Computed values

gaseous AuBr3 (name: gold tribromide) was studied in B2GP-PLYP-D3(BJ)//ωB97X-D3(BJ), where its ΔE_elec(triplet − singlet) equals 0.63 eV.